DFT results

HSE06 hybrid DFT gives a neutral Sc vacancy (site 3 of 6) in MgSc3N [P1] (30-atom cell) a DOS near E_F (about ±0.4 eV) of 0.665 states/eV per atom. r2SCAN+D3(BJ) gives Rh substituting for Si in A15 Mo3Si [Pm-3n] (1 in 8) a substitution energy E_sub of 1.41 eV. DFT-LDA gives VPdS₂ (11-20) [P-6m2, hexagonal] (4.6 Å thick film) (remark: doubtful: it includes the strain energy of another functional's geometry) a surface energy σ of 1.44 J/m². DFT-LDA predicts that a neutral I-on-Pb antisite in La₂PbI₂ [R-3m, rhombohedral] (35-site supercell, all Δμ = 0 relative to the elemental phases) (remark: doubtful: it includes the strain energy of another functional's geometry) has a defect formation enthalpy ΔH_f of -1.63 eV. r2SCAN+D3(BJ) predicts that substitutional Cd on the Zn site in Cu₂ZnO₄ [I4₁/amd, tetragonal] (substituted fraction x = 1/4) (remark: not the ground state) has a substitution energy E_sub of 1.20 eV. r2SCAN+SOC predicts that Sc₃RhIn₃Sn₂ (10-10) [P-62m, hexagonal] (12.7 Å thick film) has a work function Φ of 3.82 eV. PET-OMat-S (machine-learned potential) gives substitutional Li on the Ag site in AgGa₂Se₄ [P-42m, tetragonal] (substituted fraction x = 1/4) a substitution energy E_sub of -1.54 eV. r2SCAN meta-GGA gives Au substituting for Cu in Mg5CuO6 [C2/m] (1 in 4) a maximum spin magnetic moment on a single atom of 0.668 μB. DFT-LDA predicts that Si2SeS [C2] (remark: doubtful: it relaxed to a cell whose proportions differ from the given one's by over 8%) has a SiS–SiSe mixing energy (C2/m endmembers as reference) of 0.119 meV/atom. HSE06+D3 gives a sheet of AgGaP2Se6 [P-31c] (2 layers) an ionization potential (IP) of 6.06 eV. rVV10 gives a neutral vacancy on the Ta sublattice in TaSn₃S₂Se₆ [P3m1, trigonal] (supercell size: 48 atoms) a DOS near E_F (about ±0.4 eV) of 0.273 states/eV per atom. MS-PBEl predicts that a neutral vacancy on the La sublattice in Ca₂LaN₂ [R-3m, rhombohedral] (35-site supercell, all Δμ = 0 relative to the elemental phases) (remark: doubtful: it includes the strain energy of another functional's geometry) has a defect formation enthalpy ΔH_f of 4.98 eV. GGA-PBEsol predicts that substitutional Hg on the Zn site (site 3 of 3) in SrCa₂Zn₉ [C2/m, monoclinic] (substituted fraction x = 1/27) has a DOS near E_F (about ±0.4 eV) of 0.423 states/eV per atom. r2SCAN meta-GGA gives substitutional Au on the Pd site in Ba₄PdCuZn₂ [P-6m2, hexagonal] (substituted fraction x = 1/4) a lattice constant a of 4.551 Å, a c-axis lattice parameter of 17.13 Å, an average bond length at the dopant site (3 nearest neighbors) of 2.687 Å and a relative variation of the volume per atom of 0.353 %. r2SCAN meta-GGA predicts that neutral interstitial Nb in ordered TiTa₀.₅Nb₀.₅C [P3m1, trigonal] (supercell size: 48 atoms) has a DOS near E_F (about ±0.4 eV) of 0.601 states/eV per atom. HSE06 hybrid DFT gives Ba₂AuN (11-20) [R-3m, rhombohedral] (18.0 Å thick film) an ionization potential (IP) of 2.95 eV. GGA-PBEsol gives substitutional P on the Sn site (6-fold site) in AgIn₃Sn₂S₈ [R3m, rhombohedral] (substituted fraction x = 1/4) a substitution energy E_sub of 1.14 eV. PET-OMat-S (machine-learned potential) predicts that Ni₂Al [Pnma, orthorhombic] has a bulk modulus B of 173 GPa. GGA-PBEsol gives Rb substituting for Ba in Ba2CuN2 [I4/mmm] (1 in 10) a DOS near E_F (about ±0.4 eV) of 0.577 states/eV per atom. HSE12 gives a sheet of MoVS4 [Cm] (2 layers) a calculated band gap of 0.00 eV. r2SCAN-L predicts that substitutional Hf on the Sc site in Sc₄Rh₇Ge₆ [Im-3m, cubic] (substituted fraction x = 1/8) has a DOS near E_F (about ±0.4 eV) of 0.426 states/eV per atom. MACE-MPA-0 (machine-learned potential) gives a neutral Se-on-S antisite (site 3 of 3) in TiPt₄S₃Se₇ [P3m1, trigonal] (45-site supercell, all Δμ = 0 relative to the elemental phases) (remark: doubtful: it includes the strain energy of another functional's geometry) a defect formation enthalpy ΔH_f of -0.12 eV. optB88-vdW gives Zr6ZnN [P-1] a DOS near E_F (about ±0.4 eV) of 0.865 states/eV per atom. HISS gives Mg₂YBiO₆ [R3, rhombohedral] a calculated energy of the lowest unoccupied state relative to the highest occupied state of 4.155 eV. GGA-PBEsol gives substitutional Se on the Nb site in orthorhombic potassium metaniobate (substituted fraction x = 1/6) (remark: doubtful: the cell isn't fully relaxed) a substitution energy E_sub of 8.66 eV. MS-PBEl predicts that substitutional Ta on the Ti site in ordered Zr₀.₅Ti₀.₅SiO₄ [Cm, monoclinic] (substituted fraction x = 1/4) (remark: doubtful: the moment doesn't fit the electron count, so bands are partly filled on this k-mesh) has a total spin magnetic moment of the cell of 0.767 μB and a maximum spin magnetic moment on a single atom of 0.671 μB. GGA-PBEsol gives As substituting for Sn in ScSnO2 [R-3m] (1 in 7) a DOS near E_F (about ±0.4 eV) of 0.135 states/eV per atom. HISS gives Ir3Rh [I4/mmm] a calculated band gap of 0.00 eV. In experiments on undoped MgSe (zinc blende, F-43m), the band gap is 4.05 eV (300 K). r2SCAN+rVV10 gives substitutional Ge on the Se site in wurtzite magnesium selenide [P6₃mc, hexagonal] (substituted fraction x = 1/24) a calculated largest spacing between adjacent energy levels near the Fermi level of 1.035 eV and a calculated energy of the lowest unoccupied state relative to the highest occupied state of 0.000 eV. r2SCAN+D3(BJ) predicts that hexagonal close-packed elemental barium (0001) (3.6 Å thick film) has a surface energy σ of 0.40 J/m². HSE06 hybrid DFT gives Mg₂ScSn₃ (010) [Cmmm, orthorhombic] (21.4 Å thick film) a DOS near E_F (about ±0.2 eV) of 0.399 states/eV per atom. HSE06 hybrid DFT predicts that substitutional vanadium on the Hf site in HfTi₄NbN₆ [P4mm, tetragonal] (substituted fraction x = 1/4) has a substitution energy E_sub of 1.20 eV.